Computed values

crystal  space group  system  theory  remark  result  experimental value
HfSiO4  Cmmm  +1.5% uniaxial strain along [001], other dimensions held  PET-OMat-S (machine-learned potential)  -  lowest zone-center optical phonon frequency (negative if imaginary) 148.6 cm-1  -
zirconium aluminum carbide ZrAlC2  P4/mmm  -  DFT (PBE)  -  lowest zone-center optical phonon frequency (negative if imaginary) 101.7 cm-1  -
Hf4PtS8TeSe  -  two-dimensional structure  DFT (PBE)  doubtful: the k-points may have missed a band edge, or a crossing of bands  calculated energy band gap 0.17 eV  -
indium gallium oxide InGaO3  R-3  -  HSEsol  -  calculated energy band gap 3.28 eV  InGaO3 (β-Ga2O3 type, C2/m): band gap 3.3 eV (approximate)